Calculated properties

BaGa4O7 (Pmn21), Mg on Ga's site, site 4b at 0.25 0.19 0.48 / r2SCAN with HSE06 band edges / free-to-bound emission linewidth at 300 K (electron capture in charge state 0) 0.64 eV
AlAsO$_4$ (P3$_1$21, no. 152), Si$_\text{Al}$, in the growth regime where the defect forms most readily / r2SCAN with HSE06 band edges / formation energy (charge +1, Fermi level at VBM) -2.61 eV / formation energy (charge -1, Fermi level at VBM) 7.54 eV
tetragonal LaOF (100) (P4/nmm, no. 129), LaOF termination above LaOF, from the bulk band edges / HSE / E$_{vac}$ − E$_{VBM}$ 5.68 eV
wurtz-stannite Ag$_2$CdSiS$_4$ / r2SCAN with HSE06 band edges / p-type limit of E$_F$ − E$_V$ 0.16 eV / depth of the n-type pinning level below E$_C$ 0.87 eV